formula	symmetry	case	functional	strain normal to the (0001) plane [%]
Ge3Si7	R3m	+0.75% biaxial strain in the (0001) plane	HSE06	-0.286
Cd1 Pb6 S1 Te6	R3m, no. 160	+1.5% isotropic strain within the (0001) plane	HSE06	-1.557